O3 adsorbed on TiN(111) terminated by a complete O layer on the sites of the next N layer, non-dissociative adsorption, θ = 1.08 nm⁻² by rev-vdW-DF2 (remark: an idealized termination; at best metastable, as a reacted form is lower in r2SCAN+rVV10; a bond of the surface opens) → min. d(O–Ti), adsorbate O to surface Ti 1.90 Å